AuIrS4 in P2/m was studied in r2SCAN shifted to the HSE06 gap, where its real part of the refractive index for E ∥ a at 589 nm equals 3.06, its refractive index nc at 589 nm equals 4.21 and its b-axis refractive index at 589 nm equals 4.64.
TiP-type HfP in P6₃/mmc was studied in r2SCAN, where its elastic modulus c11 equals 232 GPa, its elastic modulus c12 equals 103 GPa, its elastic modulus c13 equals 108 GPa, its elastic modulus c33 equals 275 GPa and its elastic modulus c44 equals 138 GPa.
Within r2SCAN, monoclinic Ga₂PtLa₂ in C2/m is found to have an elastic modulus c11 of 78.4 GPa, an elastic modulus c12 of 67.1 GPa, an elastic modulus c13 of 41.9 GPa, an elastic modulus c22 of 105 GPa, an elastic modulus c23 of 67.6 GPa and an elastic modulus c33 of 93.9 GPa.
PdAu2F8 in C2/m was studied in r2SCAN+rVV10, where its Au-site μ_spin magnitude (incl. SOC) equals 0.30 μ_B.